[optB88-vdW] ZnSe [Fm-3m]: formation energy per atom = -0.46 eV atom⁻¹ [lab value: ZnSe (F-43m): formation enthalpy -163 kJ/mol (298 K)]
[GGA-PBEsol] rock-salt YS [Fm-3m], -0.8% biaxial strain in the (001) plane: resistivity–mean free path product in the basal plane = 9.498 10⁻¹⁶ Ω m², ρλ along the c-axis = 9.795 10⁻¹⁶ Ω m², energy difference ΔE with respect to the unstrained lattice = 2.366 meV per atom, average in-plane stress (tensile positive) = -2.386 GPa